compound & space group & case & method & electron work function [eV] \\
\hline
(0 0 1) PdAu$_{4}$Ag$_{4}$ surface & I4/mmm, no. 139 & slab thickness = 4.0 Å & r2SCAN meta-GGA & 4.9 \\